First-principles data

1. ZrWCoSi2 in I-4m2, -3% biaxial strain in the (110) plane: HSE06 density of electronic states g(E) within roughly 0.2 eV on either side of the Fermi level 0.342 states/eV per atom, spin polarization around the Fermi energy 1.45 %, highest spin magnetic moment among all atomic sites 1.919 μ_B
2. CsK$_2$AsO$_4$ in I$\bar{4}$2m: r2SCAN+D4 volume 20 Å³/atom
3. Ta$_2$CO in P4/mmm: r2SCAN+SOC density of electronic states g(E) within roughly 0.2 eV on either side of the Fermi level 0.451 states/eV per atom
4. ordered BaIn$_{0.5}$Al$_{1.5}$ in Cm: HSEsol density of electronic states g(E) within roughly 0.2 eV on either side of the Fermi level 0.084 states/eV per atom